DFT results

We ran r²SCAN on N3VW2 (space group C2/m, #12) and found that its magnetic moment per atom is 0.00 μB per atom.

We ran GGA-PBEsol on CuGeO4Sn2 (space group Cm, #8) and found that its magnetic moment per atom is 0.00 μB per atom.

We ran r²SCAN on F4Mg2NiO (space group Cmc2_1, #36) and found that its magnetic moment per atom is 0.25 μB per atom.

We ran GGA-PBEsol on LiCrTiO4 (space group Imma) (+2.4% biaxial strain in the (010) plane, other dimensions held) and found that its magnetic moment per atom is 0.00 μB per atom.

We ran GGA-PBEsol on Ni2Pd (space group Immm, #71) (+1.5% [001] uniaxial strain) and found that its magnetic moment per atom is 0.58 μB per atom.

We ran r²SCAN on K6Mn7O14 (space group R-3, #148) and found that its magnetic moment per atom is 1.00 μB per atom.

We ran GGA-PBEsol on CHf3N3V (space group Amm2, #38) and found that its magnetic moment per atom is 0.09 μB per atom.

We ran HSE03 on CrMn3Te4 (space group C2/m, #12) and found that its magnetic moment per atom is 0.12 μB per atom.

When Cl5Re2Se4 (space group P1, #1) is calculated with HSE06@PBE, the magnetic moment per atom is 0.09 μB per atom.

We ran GGA-PBE on L10 FePd (space group P4/mmm) (at 7.5 GPa) and found that its magnetic moment per atom is 1.64 μB per atom. Measurements on FePd (disordered fcc, Fm-3m) at ambient pressure find a saturation moment per atom of 1.5 μB (298 K, atomically disordered).

When CoFe2Ni (space group P4/mmm) (on the lattice of CoPd2Ni) is calculated with BLYP, the magnetic moment per atom is 1.98 μB per atom.

We ran PBE0 on LaCrO3 (space group Pnma) (on the lattice of YCrO3) and found that its magnetic moment per atom is 0.60 μB per atom.

We ran GGA-PBE on CuMnP (space group P4/nmm, #129) and found that its magnetic moment per atom is 0.00 μB per atom.

When Co3Fe5 (space group Im-3m, #229) is calculated with LDA, the magnetic moment per atom is 2.31 μB per atom.

We ran GGA-PBE on CoCu3 (space group Cmmm) (+2% uniaxial strain along [100]) and found that its magnetic moment per atom is 0.33 μB per atom.

We ran r²SCAN on Mn2P2Sr (space group P-3m1, #164) and found that its magnetic moment per atom is 1.02 μB per atom.

When B3C3Ce (space group R3m, #160) is calculated with r²SCAN, the magnetic moment per atom is 0.11 μB per atom.

When CoSe (space group Cmcm, #63) ((001)-plane biaxial strain: +1%) is calculated with GGA-PBE, the magnetic moment per atom is 0.00 μB per atom.

We ran WC on MnRh2Sn (space group Fm-3m, #225) (at the lattice parameters of MnRh2Ge) and found that its magnetic moment per atom is 1.15 μB per atom. Experimentally, unstrained MnRh2Sn (L2_1, Fm-3m) has a saturation moment per atom of 0.775 μB.

When MnO2Zn (space group P3m1, #156) ((10-11)-layered antiferromagnetic order) is calculated with GGA-PBEsol, the magnetic moment per atom is 0.00 μB per atom.

When BaEuV2O6 (space group P4/mmm) is calculated with GGA-PBEsol, the magnetic moment per atom is 0.70 μB per atom.

We ran GGA-PBE on AsBaCo2O8P (space group R3, #146) ((0001)-plane biaxial strain: -2%) and found that its magnetic moment per atom is 0.46 μB per atom.

When FeMnPd6 (space group Fm-3m, #225) is calculated with LDA, the magnetic moment per atom is 1.08 μB per atom.

When L12 FePd3 is calculated with GGA-PBE, the magnetic moment per atom is 1.08 μB per atom. In the lab, it shows a saturation moment per atom of 1.09 μB (Cu3Au type, 0 K, ordered state).